A (11-20) thin film of TiRhGe (slab thickness of about 9 Å, indexed in the ordered cell, Rh atoms nearest the surface replaced with Cu) was studied in r2SCAN, where its density of states within about 0.2 eV of the Fermi level equals 0.642 states/eV per atom.
the (110) Cs2TaBr6 surface (space group Fm-3m) (11.3 Å thick layer) was studied in rev-vdW-DF2 (remark: doubtful: it includes the strain energy of another functional's geometry), where its surface energy equals 0.21 J/m2.
Zr4Co3NiGe4 (space group I-42m) was studied in mBEEF (remark: doubtful), where its density of states within about 0.4 eV of the Fermi level equals 0.493 states/eV per atom, its spin polarisation near the Fermi level equals -1.89 % and its largest spin moment on one atom equals 1.107 μB.
Within r2SCAN, the (010) Ba2Pt2In surface (space group C2/c) (6.2 Å thick layer) is found to have a density of states within about 0.2 eV of the Fermi level of 0.607 states/eV per atom.
A Pd-for-Ta substitution (site 1 of 2) in SrTa4O11 (space group P6322) (sublattice concentration 1/8) was studied in TASK, where its net spin moment of the cell equals 1.015 μB and its largest spin moment on one atom equals 0.275 μB.
Sr2Pt6BSb (space group R-3m) was studied in r2SCAN, where its density of states within about 0.4 eV of the Fermi level equals 0.307 states/eV per atom.
Within HSE06, a (11-20) thin film of MgYPt4Al2 (slab thickness of about 9 Å, indexed in the ordered cell, Mg atoms nearest the surface replaced with Zn) is found to have a computed band gap of 0.00 eV.
Within HISS, a (11-20) film of IrB (about 14 Å thick, with Ni for the outermost Ir) is found to have a density of states within about 0.2 eV of the Fermi level of 0.185 states/eV per atom.
the (0001) FeCu2Al4 surface (space group R-3m) (6.6 Å thick layer) was studied in r2SCAN, where its density of states within about 0.2 eV of the Fermi level equals 0.407 states/eV per atom, its spin polarisation near the Fermi level equals 11.00 % and its largest spin moment on one atom equals 1.214 μB.
A Bi-for-Se substitution in Zn3Se2Te (space group I-4m2) (sublattice concentration 1/10) was studied in PBE0, where its computed gap between filled and empty levels equals 0.989 eV, its net spin moment of the cell equals 1 μB and its largest spin moment on one atom equals 0.263 μB.
Within BEEF-vdW, TiMn2Co6As6 (space group R-3) (remark: doubtful: it includes the strain energy of another functional's geometry) is found to have a formation energy of -0.15 eV/atom.
Within PBEsol+U, a S-for-F substitution in a sheet of UO2F2 (sublattice concentration 1/14) (remark: doubtful: the result may have an error that comes from the set-up or the analysis) is found to have an electron affinity of 7.62 eV.